DFT results

Within PET-MAD-S 1.6 (machine-learned potential), ordered Sc0.25In0.5Al0.25N (#166) is found to have a formation energy from the elements of -0.8 eV atom⁻¹.

Within DFT-LDA, Na2Li2CaP2 (sodium lithium calcium phosphide) (#166) (-2.4% strain along [1-100], no Poisson relaxation) is found to have an E_strain of 3.545 meV per atom and a σ_uniaxial (tensile > 0) of -2.598 GPa.